Simulation summary

Compound, System, Theory, Mean distance to the nearest neighbour [Å], Height between the outermost atoms [Å], Distance from a replaced site to the nearest atom of the rest of the film [Å]
PtCuSn2, "(10-10) thin film, approximately 11 Å thick, with Pb on the outermost Sn sites", LDA, 2.621, 9.461, 2.733